Calculated properties

Crystal	Space group	Functional	Mass per unit volume [g/cm^3]	Energy relative to competing phases [meV per atom]	E_coh [eV/atom]
Ba2UO2(PO4)2	C2/m, No. 12	r²SCAN	5.19	6	6.08